Simulation summary

Compound & Case & Method & Remark & Result \\
\hline
TiN(100) (clean surface) & inhibitor layer of pinacolborane (bound by HBpin → HBpin*), 0.6 molecules per nm² in a 1.78 nm² surface cell & transition-state theory on rev-vdW-DF2//r2SCAN+rVV10 & r2SCAN+rVV10 missed its lab check on layers' densities and losses; its electronic state is in doubt & log10 k_des (k_des in s⁻¹) for desorption of the intact molecule at 150 °C 2.3; log10 k_des (k_des in s⁻¹) for desorption of the intact molecule at 250 °C 5.4; log10 k_des (k_des in s⁻¹) for desorption of the intact molecule at 350 °C 7.4; log10 k_des (k_des in s⁻¹) for desorption of the intact molecule at 450 °C 8.9 \\
clean tungsten (110) surface & dimethylbis(methylcyclopentadienyl)hafnium adsorbed on a full inhibitor layer of butanethiol (bound by BuSH → C4H9S* + ½ H2; 6.1 per nm²), less one molecule per cell,, lateral cell area: 1.48 nm² & transition-state theory on optB88-vdW//r2SCAN+rVV10 & not checked against measurements; the reference layer relaxed to a lower form; with estimated vibrations & log10 k_des (k_des in s⁻¹) for desorption of the intact molecule at 150 °C 8.8; log10 k_des (k_des in s⁻¹) for desorption of the intact molecule at 250 °C 10.7; log10 k_des (k_des in s⁻¹) for desorption of the intact molecule at 350 °C 11.9 \\
a-HfO2 slab with 6.7 surface OH per nm² & trichloro(cyclopentadienyl)hafnium adsorbed on a full inhibitor layer of acetylacetone (enol) (bound by Hacac + OH* → C5H7O2* + H2O; 3.3 per nm²), lateral cell area: 1.19 nm² & transition-state theory on HSE06-D3(BJ)//r2SCAN+rVV10 & not checked against measurements; one patch of a glass that a learned potential made; with estimated vibrations & log10 k_des (k_des in s⁻¹) for desorption of the intact molecule at 150 °C 10.6; log10 k_des (k_des in s⁻¹) for desorption of the intact molecule at 250 °C 12.0; log10 k_des (k_des in s⁻¹) for desorption of the intact molecule at 350 °C 12.9 \\
a-SiO2 in the dried state (surface concentration of free OH: 1.4/nm²) with Si sites that are strained and exposed & H2 adsorbed on a full inhibitor layer of aniline (bound by aniline → C6H6N* + H*; 1.4 per nm²), lateral cell area: 1.45 nm² & transition-state theory on ωB97M-V//r2SCAN+rVV10 & r2SCAN+rVV10 missed its lab check on layers' densities and losses; one patch of a glass that a learned potential made; the slab has a lower form & log10 k_des (k_des in s⁻¹) for desorption of the intact molecule at 450 °C 13.1 \\
bare Cu(111) & tricarbonyl(trimethylenemethane)ruthenium adsorbed on a full inhibitor layer of trichloro(propyl)silane (bound by Si(nPr)Cl3 → SiC3H7Cl2* + Cl*; 2.0 per nm²), less one molecule per cell,, 1.48 nm² cell & transition-state theory on rev-vdW-DF2//r2SCAN+rVV10 & not checked against measurements; with estimated vibrations & log10 k_des (k_des in s⁻¹) for desorption of the intact molecule at 150 °C 11.2; log10 k_des (k_des in s⁻¹) for desorption of the intact molecule at 250 °C 12.5 \\
bare Ru(0001) & tris(acetylacetonato)ruthenium adsorbed on a full inhibitor layer of butanethiol (bound by BuSH → C4H9S* + ½ H2; 5.7 per nm²), 1.57 nm² cell & transition-state theory on r2SCAN+rVV10 & not checked against measurements; with estimated vibrations & log10 k_des (k_des in s⁻¹) for desorption of the intact molecule at 150 °C 11.7 \\